Calculated properties

## Ru(0001) with 0.25 ML of O in hcp hollows, (2×2), band of the C-H stretch of CH bonded to two C and Ru (10 modes per cell) at the reacting site after the step RuCp2 → Ru(C5H5)* + C5H5*, lateral cell size 1.0 nm²
r²SCAN+rVV10 results
remark: such values missed their lab check in r2SCAN+rVV10; the product may have lower forms
harmonic vibrational frequency of the band's lowest mode: 3153 cm-1
highest harmonic frequency in the band: 3246 cm-1

## amorphous ternary oxide containing gallium and zinc in a mole ratio of 1 to 1, O atom (bonded to 1 Ga and 3 Zn; 3.36 Å from the defect) at an O vacancy holding two H (charge +2; as one H on metal and a hydroxyl; the missing O was bonded to 1 Ga and 2 Zn; nearest metals Ga at 1.7 Å, Zn at 2.1 Å, Zn at 2.1 Å, Zn at 2.9 Å and Zn at 3.8 Å)
LAK on r²SCAN geometries results
remark: such values missed their lab check; a learned potential made the glass
nuclear quadrupole coupling constant C_Q of ¹⁷O: 3.08 MHz

## hydrogen-terminated AlN(000-1) surface, reaction Mg(C5H5)2(g) + H* → MgC5H5* + C5H6(g) (exchange with a surface group; the molecule's C atom bonds to the surface group's H atom, and the rest of the molecule stays on the surface) at a surface N atom, θ(H) = 3/4, in-plane cell area 1.00 nm²
transition-state theory on rev-vdW-DF2//r²SCAN+rVV10 results
remark: not checked against measurements; crowded by its periodic images
base-10 logarithm of the rate constant (s⁻¹) at 1100 °C, with the adsorbed state as the initial state: 9.3
base-10 logarithm of the rate constant (s⁻¹) at 1350 °C, with the adsorbed state as the initial state: 10.0
base-10 logarithm of the rate constant (s⁻¹) at 1600 °C, with the adsorbed state as the initial state: 10.4

## ZrF4(-111) in the β phase, reaction ZrH* + F* + H2(g) → ZrH2* + HF(g) at a top Zr atom (originally bonded to 6 F), lateral cell area of 1.80 nm²
HSE06-D3(BJ)//r²SCAN+rVV10 results
remark: not checked against measurements
reaction energy for uptake of the ligand: 1.73 eV